Relaxed structures from a DFT study of the reaction AlH(CH3)2* → Al(CH3)2* + H* on Al/Rh-terminated RhAl(110) precovered with 11.9 F per nm²

They can include metastable forms and reference structures, such as a clean host or a free molecule. Learned potentials proposed many of the starting structures, and made any amorphous part.

A slab (Al32F12Rh32), relaxed in rev-vdW-DF2 with the first 32 atoms held:
76
Lattice="10.3569 0 0 -3.4523 9.7646 0 0 0 25" pbc="T T F"
Rh 0.863 1.221 6
Al 3.452 1.221 6
Rh 6.042 1.221 6
Al 8.631 1.221 6
Al 0 3.662 6
Rh 2.589 3.662 6
Al 5.178 3.662 6
Rh 7.768 3.662 6
Rh -0.863 6.103 6
Al 1.726 6.103 6
Rh 4.315 6.103 6
Al 6.905 6.103 6
Al -1.726 8.544 6
Rh 0.863 8.544 6
Al 3.452 8.544 6
Rh 6.042 8.544 6
Al 0 0 8.114
Rh 2.589 0 8.114
Al 5.178 0 8.114
Rh 7.768 0 8.114
Rh -0.863 2.441 8.114
Al 1.726 2.441 8.114
Rh 4.315 2.441 8.114
Al 6.905 2.441 8.114
Al -1.726 4.882 8.114
Rh 0.863 4.882 8.114
Al 3.452 4.882 8.114
Rh 6.042 4.882 8.114
Rh -2.589 7.324 8.114
Al 0 7.324 8.114
Rh 2.589 7.324 8.114
Al 5.179 7.324 8.114
Rh 0.835 1.22 10.189
Al 3.42 1.247 10.179
Rh 6.042 1.219 10.218
Al 8.644 1.235 10.223
Rh 7.742 3.649 10.201
Al -0.007 3.658 10.191
Rh 2.567 3.673 10.162
Al 5.167 3.654 10.238
Rh -0.866 6.105 10.172
Al 1.723 6.115 10.235
Rh 4.329 6.1 10.159
Al -1.703 8.55 10.207
Rh 0.902 8.539 10.23
Al 3.478 8.534 10.196
Rh 6.08 8.517 10.206
Al 6.903 6.071 10.276
Rh 2.645 0.01 12.117
Rh 4.255 2.386 12.135
Rh 0.763 4.914 12.112
Rh 4.454 9.678 12.117
Rh -0.84 2.514 12.167
Rh 5.827 4.979 12.221
Rh -2.442 7.228 12.183
Rh 2.757 7.251 12.163
Al 3.304 4.764 12.413
Al 0.104 0.104 12.516
Al 6.917 2.38 12.485
Al 1.828 9.745 12.503
Al 0.098 7.358 12.714
Al 5.377 7.401 12.951
F 6.289 1.003 13.713
F 6.897 3.623 13.728
F 1.159 8.612 13.789
F 6.67 8.632 13.859
F 0.815 1.472 13.968
F 2.281 4.002 14.037
F -0.927 4.073 13.973
Al -1.794 5.581 14.009
F 4.382 7.167 14.317
F 3.474 1.659 14.429
F -0.3 6.598 14.372
Al 2.02 2.438 14.819
F 7.524 5.862 15.273
F 1.577 2.643 16.385
